First-principles data

When the gas-phase TS for protolytic formation of Ta(NH2)4I from Ta(NH2)3I2 and NH3 with release of HI (on the singlet potential energy surface) is calculated with ωB97X-D3(BJ), the incipient H–I bond distance is 1.70 Å and the Mayer bond order between the bond-forming H and I atoms is 0.79.

We ran ωB97X-D3(BJ) on the encounter complex in the gas-phase protolytic reaction of SiH2IOH with H2O yielding SiH2(OH)2 and HI (singlet state) and found that its H–I distance (bond formed in the reaction) is 2.93 Å and its MBO of the H–I bond that forms in the reaction is 0.04.